Simulation summary

DFT (LDA) predicts that trigonal MgCdTe2 (P3m1, #156) (-1.5% uniaxial deformation along [11-20]) has a mean lateral strain ε_lat of 0.517 %.